Computed values

* interstitial Al at the Σ5 (210)[001] symmetric tilt grain boundary in rock-salt TiN, solute at its minimum-energy site, area per solute 0.80 nm²: r2SCAN minimum Al-N distance from the solute 1.86 angstrom, Bader charge of solute Al 0.89 e, Voronoi atomic volume of segregated Al 14.5 Å^3